DFT results

LaPd2Ga (space group R-3m) by HISS -> volume 20.8 Å³ per atom